First-principles data

parallel bilayer of ZrSe2 on GaSe midway between AbbA BcA and AbbA CaB stacking, stacking listed bottom to top, anions in uppercase, layers strained to a common in-plane lattice constant; rev-vdW-DF2 (remark: not checked against measurements); Δφ (electrostatic potential in vacuum, above minus below) -75.7 mV
amorphous In-Ga-Zn oxide (In:Ga:Zn = 2:1:2), O atom (bonded to 1 In, 1 Ga and 2 Zn; 1.99 Å from the defect) at an O vacancy (charge +2; the missing O was bonded to 2 In, 1 Ga and 1 Zn; nearest metals Zn at 2.0 Å, Ga at 2.4 Å, In at 2.4 Å, In at 2.4 Å and Zn at 3.2 Å); r²SCAN (remark: such values missed their lab check; a learned potential made the glass; includes a lasting rearrangement of the glass); ¹⁷O C_Q -2.08 MHz; EFG tensor asymmetry 0.50
reaction Ti(CH3CH(CH3)O)4(g) + 3 Al(CH3)3(g) → Al3Ti(s) + 4 CH3C(CH3)O(g) + 3 CH3CCH(g) + 19/2 H2(g); RPBE//rev-vdW-DF2 (remark: this method missed its lab check, putting depositions too far uphill); electronic contribution to the reaction energy 12.98 eV; reaction free energy at 200 °C with each gas at 1 bar 3.65 eV; reaction free energy at 300 °C with each gas at 1 bar 2.11 eV; reaction free energy at 400 °C with each gas at 1 bar 0.56 eV
bixbyite indium oxide (space group Ia3̄), Ge_In–Fᵢ, charge +1, spin 1/2, on the In site with 6 O at a mean 2.18 Å, about C1 symmetry, nucleus: In with 6 O at 2.10 to 2.37 Å, 2.37 Å from the atom with the most spin; DD-PBE0 on HSE06 geometries (remark: a lower, rearranged state exists); indium-115 quadrupole coupling constant eQV_zz/h -197 MHz; Voronoi spin population of the atom -0.003 electrons
amorphous In-Zn oxide (In:Zn = 1:3), Zn atom (neighbours O at 1.94, 1.97, 1.98 and 2.11 Å; nearest metal Zn at 2.80 Å; 2.64 Å from the defect) at an O vacancy (charge +2; the missing O was bonded to 2 In and 2 Zn; nearest metals In at 2.1 Å, Zn at 2.6 Å, Zn at 2.6 Å, In at 2.7 Å and Zn at 3.2 Å); r²SCAN (remark: not checked against measurements; a learned potential made the glass; includes a lasting rearrangement of the glass; without the cell's charged background, about 0.2 eV higher per unit of positive charge; with the core hole its sign may differ); initial-state Zn 1s core-level binding energy shift relative to the Zn average in the defect-free film 0.52 eV; initial-state Zn 1s core-level binding energy shift relative to the same atom in the defect-free structure -0.68 eV
an isolated pair of neutral O and Co atoms, lowest electronic state found, the interaction energy over the bare nuclei's repulsion; scalar-relativistic r2SCAN (remark: not checked against measurements); Coulomb screening factor for atoms 0.4 Å apart 0.111; Coulomb screening factor for atoms 0.45 Å apart 0.0870; Coulomb screening factor for atoms 0.5 Å apart 0.0675; Coulomb screening factor for atoms 0.6 Å apart 0.0411
interstitial C in a bcc Mo Σ27 (1 4̄ 1)/(1̄1 4̄ 5) asymmetric GB with 35.4° misorientation, site ranked 50 of 67 by stability with a machine-learned interatomic potential (1 = most stable), 0.79 solute atoms/nm²; r2SCAN + Landauer transport (remark: this method missed its lab check on pure metals' clean boundaries); additional specific resistance due to the solute 0.061 fΩ m²; resistance-area product 1.00 fΩ m²; mean probability of electron backscattering into the (1 4̄ 1) grain for incidence from that grain 55.4 %; mean probability of electron backscattering into the (1̄1 4̄ 5) grain for incidence from that grain 54.7 %; Landauer conductance per unit area 0.5479 ×10¹⁵ S/m²
diamond cubic silicon, Cu_Si, lowest-energy structure taken separately for each charge; DD-r2SCAN (remark: the spin is unsure); relaxation volume (charge state -1, electron reservoir at the VBM) -4.4 Å^3; Ω_rel for q = -1 with E_F at the conduction-band minimum -1.7 Å^3; (dE_f/dε_∥)_min over orientations, (001) biaxial strain, tension positive, q = -1, E_F = E_VBM -115 meV/%; (dE_f/dε_∥)_max over orientations, (001) biaxial strain, tension positive, q = -1, E_F = E_VBM 109 meV/%; minimum ∂E_form/∂ε over orientations, uniaxial tension along [110] with lateral relaxation, charge state -1, Fermi level at E_v -54 meV/%; upper limit over orientations of the formation energy vs. tensile strain slope, uniaxial stress along [110], charge -1, Fermi energy at the valence band edge 51 meV/%